We ran r2SCAN+U on Ba₂VOF₆ [Cc] and found that its electron effective mass for density of states calculations is 7.9 m_e, its effective DOS Nc (T = 300 K) is 5.5e+20 cm⁻³, its gap to the next-higher conduction band in the same spin channel is 0.00 eV, its E_CBM(opposite spin) − E_CBM is 0.79 eV, its density-of-states mass md* for holes is 19 m_e and its effective density of states for holes at room temperature is 2.1e+21 cm⁻³.